Computed values

Ti in place of one Si atom 4.5 Å below the Si-terminated hexagonal MoSi2(10-11) surface | rev-vdW-DF2 | Ti z-coordinate relative to the top atoms of the clean slab (positive towards vacuum) -4.54 Å | deviation of the titanium atom from the regular lattice position 0.08 Å | Ti–Mo nearest-neighbour distance 2.62 Å | Ti–Si nearest-neighbour distance 2.62 Å | Bader net atomic charge Q(Ti) 1.11 e | maximum displacement of the host atoms 0.09 Å
single Ti-for-Al substitution 4.4 Å under the mixed Al–Ir termination of IrAl(110) | rev-vdW-DF2 | Ti z-coordinate relative to the top atoms of the clean slab (positive towards vacuum) -4.35 Å | deviation of the titanium atom from the regular lattice position 0.05 Å | Ti–Ir nearest-neighbour distance 2.55 Å | Ti–Al nearest-neighbour distance 2.99 Å | Bader net atomic charge Q(Ti) 1.46 e | maximum displacement of the host atoms 0.08 Å